Calculated properties

compound & theory & remark & result \\
\hline
PdIn on ZnS(001) & r²SCAN with HSE06 band edges & this method failed a lab check: a barrier's change between two contacts on one III–V crystal; this method failed a lab check: a barrier's change between two nitrides or other such compounds on Si or Ge & electron barrier 1.48 eV; hole barrier 1.88 eV \\
fcc Cu(110)/half-Heusler NbFeSb(110) interface & r²SCAN+rVV10 with HSE06 band edges & this method failed a lab check: a barrier's change between two metals on one substrate & electron barrier 0.586 eV; hole barrier 0.670 eV \\
Pnnm Pd2B(010) on Fm-3m BaO(100) & r²SCAN+rVV10 with HSE06 band edges & this method failed a lab check: a barrier's change between two metals on one substrate & electron barrier 1.26 eV; hole barrier 1.96 eV \\
cubic NiAl(111)/zircon-type YVO4(100) interface & r²SCAN+rVV10 with HSE06 band edges & this method failed a lab check: a barrier's change between two metals on one substrate & electron barrier 0.306 eV; hole barrier 4.15 eV \\
As(0001) contact to 1L-HfS2 & r²SCAN+rVV10 with HSE06 band edges & this method failed a lab check: a barrier's change between two contacts, against spectra & electron barrier 0.241 eV; hole barrier 1.81 eV \\
Im-3m Mo(110) on Cmc21 Gd3GaO6(110) & r²SCAN+rVV10 with HSE06 band edges & this method failed a lab check: a barrier's change between two metals on one substrate; 4f levels left out & electron barrier 1.64 eV; hole barrier 3.68 eV \\
Ni3Ge on Si(001) & r²SCAN with HSE06 band edges & - & electron barrier 0.469 eV; hole barrier 0.650 eV \\
ZrB2/BP(110) contact & r²SCAN with HSE06 band edges & this method failed a lab check: a barrier's change between two contacts on one III–V crystal; this method failed a lab check: a barrier's change between two nitrides or other such compounds on Si or Ge & electron barrier 1.28 eV; hole barrier 0.667 eV \\
Ca/InP(100) contact & r²SCAN with HSE06 band edges & this method failed a lab check: a barrier's change between two contacts on one III–V crystal; this method failed a lab check: a barrier's change between two nitrides or other such compounds on Si or Ge & electron barrier -0.191 eV; hole barrier 1.53 eV \\
VSi2/ZnTe(001) contact & r²SCAN with HSE06 band edges & this method failed a lab check: a barrier's change between two contacts on one III–V crystal; this method failed a lab check: a barrier's change between two nitrides or other such compounds on Si or Ge & electron barrier 1.43 eV; hole barrier 0.531 eV \\
orthorhombic PtSi(011)/monoclinic GeS2(001) interface & r²SCAN+rVV10 with HSE06 band edges & this method failed a lab check: a barrier's change between two metals on one substrate & electron barrier 1.78 eV; hole barrier 1.68 eV \\
fcc Au(110)/C-type Lu2O3(110) interface & r²SCAN+rVV10 with HSE06 band edges & this method failed a lab check: a barrier's change between two metals on one substrate & electron barrier 2.96 eV; hole barrier 2.75 eV \\
cubic TiN(100)/tetragonal BaHfN2(001) interface, coincidence cell 2 & r²SCAN+rVV10 with HSE06 band edges & this method failed a lab check: a barrier's change between two metals on one substrate & electron barrier 1.61 eV; hole barrier 0.537 eV \\
orthorhombic LaRh(001)/cubic ErAuSn(110) interface, coincidence cell 2 & r²SCAN+rVV10 with HSE06 band edges & this method failed a lab check: a barrier's change between two metals on one substrate; 4f levels left out & electron barrier 0.192 eV; hole barrier -0.165 eV \\
Pm-3m ZrIr3(110) on F-43m Li2AgSb(110) & r²SCAN+rVV10 with HSE06 band edges & this method failed a lab check: a barrier's change between two metals on one substrate & electron barrier 0.892 eV; hole barrier -0.227 eV \\
GaN with an amorphous Nb0.9Si0.1O2.45 overlayer & r²SCAN with hybrid band edges & a learned potential made the glass; this method failed a lab check: barrier for electrons & electron barrier 0.901 eV \\